First-principles data

Within PBEsol, the (100) surface of SrCoSi in P4/nmm (3.9 Å film) is found to have a surface formation energy of 1.21 J/m^2. A (010) slab of Al$_6$Cu$_2$RuW in Amm2, no. 38 (6.4 Å film) was studied in r2SCAN+SOC (remark: doubtful: it includes the strain energy of another functional's geometry), where its surface formation energy equals 1.47 J/m^2.